crystal, symmetry, system, theory, remark, result, experiment
Li2Cd(CN2)2, P-3m1, "wavelength: 248, thickness: 2000, diameter: 50, bias: 3, gap: HSE06, bands: semilocal", AMSET (on r²SCAN's bands), -, photodiode electron mobility μn 19.8 cm2/V·s; hole drift mobility in the photodiode 6.7 cm2/V·s, -
NaInSb2, P-421m, "temperature: 600, bands: hse06, carriers: holes, doping: 19", "derived from AMSET without the carriers' screening of phonons (r²SCAN's bands fitted to HSE06's, with spin-orbit coupling), and from the phonons' Boltzmann equation (r²SCAN+rVV10)", -, "dimensionless figure of merit at 600 K, optimized over hole concentration, with the phonon thermal conductivity scaled from 300 K 1.15", -
rock-salt ZrN, Fm-3m, spin-orbit: if heavy, "phonons alone in r²SCAN, at 300 K", -, "phonon-limited electrical resistivity at room temperature 14.45 μΩ·cm; r2SCAN electron mean free path at room temperature, including any spin-orbit correction 4.8 nm", "resistivity 13.6 μΩ cm (rock-salt, bulk, approximate)"
Nd2(XeF2)5(AsF6)6, C2/m, -, r²SCAN+rVV10, 4f moments left out, magnetic moment per atom 0.0 μB/atom, -
MgSc2O4, Fd-3m, -, Boltzmann equation in r²SCAN, -, off-diagonal share of the lattice thermal conductivity at room temperature from r2SCAN Boltzmann transport 3.08 %; anisotropy factor κ_lat(max)/κ_lat(min) at room temperature from the BTE with the r2SCAN meta-GGA 1.00; smallest eigenvalue of the κL tensor at room temperature (r2SCAN-BTE) 23.13 W/(m K); average phonon linewidth-to-frequency ratio at room temperature from the Boltzmann transport equation with r2SCAN 1.13 %; average lattice thermal conductivity at room temperature (r2SCAN) 23.1 W/(m K), -
ZnBeSe2, P-4m2, "temperature: 300, mass of: Zn, mass: 9.0", "Boltzmann equation in r²SCAN+rVV10, with Zn's mass set to 9", -, "relative coherence contribution to the lattice thermal conductivity at room temperature (BTE, r2SCAN, one element's mass changed) 0.00 %; four-phonon contribution to the total scattering rate of heat-carrying phonons at room temperature with one element's mass modified (BTE, r2SCAN) 10.0 %; phonon MFP at 50% κL accumulation at room temperature from the r2SCAN BTE with the atomic mass of one element modified 109.6 nm; lattice thermal conductivity along the a axis at room temperature from the Boltzmann transport equation in r2SCAN with the atomic mass of one element changed 52.83 W/(m K); b-axis lattice thermal conductivity at room temperature (BTE, r2SCAN) with the atomic mass of one element changed 52.83 W/(m K); κL along c at room temperature (r2SCAN BTE, mass of one atomic species changed) 45.20 W/(m K)", -
Sr6Ca2YO9(01-12) slab, R-3, -, r²SCAN+rVV10, -, E_vac − EF 2.7 eV, -
Ca6GaN5, P63/mcm, temperature: 300, "Boltzmann equation in PET-MAD, on a structure that the potential relaxed and DFT didn't", -, "κC/(κP + κC) at room temperature (phonon BTE, ML potential) 16.98 %; fractional four-phonon scattering rate Γ4/Γ_tot of heat-carrying phonons at room temperature from the Boltzmann transport equation (BTE) using an ML interatomic potential 16.3 %; MFP below which phonons contribute 50% of κ_lat at room temperature (ML potential, BTE) 9.1 nm; BTE-calculated a-axis lattice thermal conductivity κL at room temperature using a machine learning potential (MLP) 3.32 W/(m K); MLIP-BTE κl ∥ b at room temperature 3.32 W/(m K); lattice contribution to the c-axis thermal conductivity at room temperature from Boltzmann transport theory with a machine learning potential (MLP) 3.47 W/(m K)", -